DFT results

Crystal  Theory  Remark  Grain boundary energy [J/m²]  Excess volume per area [Å]
the Σ9 (111)/(-1-15)[1-10] asymmetric tilt grain boundary in fcc Rh  r2SCAN meta-GGA  this method missed its lab check  1.243  0.22